| Crystal | Symmetry | System | Theory | Result |
|---|---|---|---|---|
| Ga2In2Se5Te | P1 | neutral Se vacancy defect (Vac_Se) (site 1 of 5), 30-atom simulation cell | HLE16 | calculated maximum gap around the Fermi energy 1.255 eV; calculated HOMO-LUMO gap 1.255 eV |
| intermetallic TaCu5 | P4/mmm | - | EAM (force field) | bulk modulus B0 125 GPa |
| intermetallic Mo2Ru3Ni3 | P-6m2 | Pt-on-Ru substitution (Pt_Ru), 1 in every 9 substituted | PBEsol | substitution energy -0.62 eV |
| SmRbC2O6 | C2/c | (001) facet, 13.3 Å thin film | PBEsol | mean nearest-neighbour (NN) spacing 1.545 Å; separation of the film's two opposite outermost atomic planes 11.94 Å; shortest nearest-neighbor distance 1.271 Å |